Crystal; Case; Theory; Lowest eigenvalue of the elastic dipole tensor in charge state +1, with the Fermi level at the VBM (positive for lattice expansion) [eV]; P2 (principal elastic dipole components ordered P1 ≤ P2 ≤ P3, positive = expansive), q = +1, EF = E_VBM [eV]; P_max(q = +1, EF = E_VBM), largest eigenvalue of the elastic dipole tensor (positive = expansion) [eV]
Si; point defect Fe_{Si}, charge-state-specific ground-state geometry; DFT-r2SCAN; -2.1; -2.1; 4.9